Calculated properties

[HSE06 ΔSCF] model 2 of an amorphous SiO₂ film on amorphous InGaZnO₄, Si atom (bonded to 4 O at 1.57 to 1.77 Å; 2.7 Å from the defect's centre; 5.1 Å into the amorphous SiO2 from the interface) at an O vacancy with added H (charge +3; 4.6 Å into the amorphous SiO2 from the interface) in a stack (remark: atoms' shifts narrowly missed their lab check; one small model of the interface; includes a wider rearrangement of the stack; atoms move off their sites; the passivant doesn't stay bonded at the defect; the frozen core made Si's shifts 12% too large in test molecules): core-level Si 2p binding-energy shift (relative to the mean line inside the amorphous SiO2 without the defect) = 2.30 eV
[r²SCAN ΔSCF on HSE06 geometries] compressively strained SiO₂/Si(001) (1.5% biaxial), Si atom (bonded to 3 Si at 2.36 to 2.38 Å; 0.0 Å from the defect's centre; 0.5 Å into the Si from the interface) at a Si dangling bond (backed by three Si) (charge -1; 0.5 Å into the Si from the interface) in a stack (remark: atoms' shifts narrowly missed their lab check; one small model of the interface; the frozen core made Si's shifts 12% too large in test molecules): core-level Si 2p binding-energy shift (relative to the mean line inside the Si without the defect) = -1.38 eV